DFT results

Q: What does vdW-DF3-opt2 give for the (001) surface of tetragonal Rb2HgGeSe4 in I-42m (17.3 Å slab) (remark: doubtful: it includes the strain energy of another functional's geometry)?
A: The surface energy is 0.65 J/m2.

Task: estimate the r²SCAN result for the (11-20) surface of hexagonal palladium monosulfide in P63/mmc (9.0 Å slab) (remark: doubtful: it includes the strain energy of another functional's geometry).
Answer: surface energy 0.57 J/m2

Task: estimate the PBEsol result for the (010) surface of orthorhombic BaPdCl4 in Pbcn (6.2 Å slab).
Answer: surface energy 0.20 J/m2

Q: What does vdW-DF3-opt1 give for the (110) surface of tetragonal MgRh2Al in P4/mmm (10.6 Å slab) (remark: doubtful: it includes the strain energy of another functional's geometry)?
A: The surface energy is 2.10 J/m2.

Q: What does r²SCAN give for the (11-20) surface of trigonal PdNi3GeSi in P3m1 (5.9 Å slab)?
A: The surface energy is 1.62 J/m2.

Q: What does WC give for the (010) surface of Cs2SrZn2Se4 in C2/m (8.5 Å film) (remark: doubtful: it includes the strain energy of another functional's geometry)?
A: The surface energy is 0.52 J/m2.

Task: estimate the r²SCAN+D3(BJ)-ATM result for the (110) surface of tetragonal TiTa4Mo5 in P4/mmm (9.0 Å slab) (remark: doubtful: it includes the strain energy of another functional's geometry).
Answer: surface energy 2.98 J/m2

Task: estimate the HSE12s result for the (010) surface of triclinic In2Al2AsSb3 in P1 (8.8 Å slab) (remark: doubtful: it includes the strain energy of another functional's geometry).
Answer: surface energy 0.51 J/m2

Q: What does MACE-MPA-0+D3(BJ) (machine-learned potential) give for the (001) surface of monoclinic RbBS3 in P21/c (8.4 Å slab)?
A: The surface energy is 0.49 J/m2.

Q: What does HSE06 give for the (010) surface of orthorhombic MoCoNi2Si5 in Imm2 (7.6 Å slab) (remark: doubtful: it includes the strain energy of another functional's geometry)?
A: The surface energy is 1.66 J/m2.

Task: estimate the r²SCAN+SOC result for the (010) surface of Sr2ZnPBi in P21/m (8.9 Å film) (remark: doubtful: it includes the strain energy of another functional's geometry).
Answer: surface energy 0.77 J/m2

Q: What does PBEsol give for the (110) surface of tetragonal MnFeGa in I4mm (7.3 Å slab) (remark: doubtful: the cells may be in different spin or electronic states, so their differences needn't come from the stated change)?
A: The surface energy is 2.38 J/m2.